Simulation summary

Q: What does r2SCAN+rVV10 on rev-vdW-DF2 geometries give for an ordered monolayer of the thiol C12H23F3S (R-SH → RS* + ½ H2, R = 12,12,12-trifluorododecyl) on unmodified copper (100) (coverage 4.51 molecules nm⁻², 2 per surface cell) (remark: not checked against measurements; without the metal adatoms that real thiolates bind)?
A: The energy of reaction per attached molecule starting from the unfunctionalised substrate and the gas (negative if downhill) is -2.70 eV.